Simulation summary

We ran r2SCAN+rVV10 on the (1 1 0) surface of V5Mo3 in No. 123 (4.3 Å film) and found that its density of states N(E) averaged over approximately EF ± 0.2 eV is 1.486 states/eV per atom.